Q: What does DFT-PBEsol give for Nb incorporated on the Mo sublattice in Chevrel phase CeMo6S8 (1/12 substitution)?
A: The lattice constant a is 8.943 Å, the lattice constant c is 11.40 Å, the mean distance from the doped site to its 9 nearest neighbours is 2.608 Å and the change in volume per atom is 0.473 %.

Q: What does DFT (LDA) give for Pb incorporated on the Ag sublattice (10-fold site) in LaAg9Zn3 (space group P-1) (1/18 substitution) (remark: doubtful: it includes the strain energy of another functional's geometry)?
A: The substitution energy is 0.52 eV.

Q: What does DFT-HSE06 give for the (11-20) surface of Ga2Al2NP3 (space group R3m) (3.7-Å-thick slab)?
A: The surface energy is 0.42 J/m2.

Task: estimate the DFT (LDA) result for As substituting for Ge (site 1 of 13) in SnGe13C2 (space group Cm) (1 in 39) (remark: doubtful: it includes the strain energy of another functional's geometry).
Answer: substitution energy 0.66 eV

Q: What does DFT-r2SCAN give for La4ZrSc3Bi2Sb2 (space group C2)?
A: The density of states within about 0.4 eV of the Fermi level is 1.254 states/eV per atom.

Task: estimate the DFT (LDA) result for V3W (space group Cmcm).
Answer: calculated band gap 0.00 eV

Q: What does DFT-PBEsol give for the (0 1 0) surface of ordered Mg0.25Zn0.75O (space group P21/m) (6.0-Å-thick slab) (remark: doubtful: the cell isn't fully relaxed)?
A: The surface energy is 1.68 J/m2.

Task: estimate the r2SCAN+SOC result for a neutral Mo vacancy (next to 10 Mo and 4 Ta) in Ta2Mo5 (space group R-3m) (28-atom cell).
Answer: density of states within about 0.4 eV of the Fermi level 0.575 states/eV per atom

Task: estimate the PET-OMAD-S (machine-learned potential) result for neutral antisite Ba on the Mg sublattice (14-fold site) in ordered Ba0.75Sr0.25Mg (space group P4/mmm) (32-atom cell, chemical potentials of the pure elements).
Answer: defect formation energy 0.43 eV

Task: estimate the DFT (LDA) result for FeSi2 (space group P4/mmm).
Answer: density of states within about 0.2 eV of the Fermi level 0.401 states/eV per atom and mean Fermi velocity 2.266 10⁵ m/s

Task: estimate the DFT-r2SCAN result for the (110) surface of LiNbOsSn (space group F-43m) (13.4 Å film).
Answer: mean distance to the nearest neighbour 2.664 Å, distance between the film's outermost nuclei 12.96 Å and shortest distance between two atoms 2.578 Å

Task: estimate the DFT-PBEsol result for the (1 0 0) surface of Sr2ScO3F (space group P4/nmm) (8.0-Å-thick slab).
Answer: surface energy 0.77 J/m2

Task: estimate the TASK result for AuAsO4 (space group I-4) (remark: doubtful).
Answer: hole mass (harmonic mean over directions) 4.056 m_e

Task: estimate the DFT-PBEsol result for the neutral Fe self-interstitial in LaFeSi3 (space group I4mm) (25-atom supercell) (remark: doubtful: the average over energy may be far from the value at the Fermi level itself, and can even change the other way).
Answer: density of states within about 0.4 eV of the Fermi level 0.481 states/eV per atom

Task: estimate the HSE03 result for the (0 1 0) surface of SnZnO2 (space group Pm) (5.1-Å-thick slab).
Answer: calculated band gap 2.04 eV

Task: estimate the DFT-r2SCAN result for In incorporated on the Fe sublattice in full-Heusler Co2FeAl (1/8 substitution).
Answer: substitution energy 1.91 eV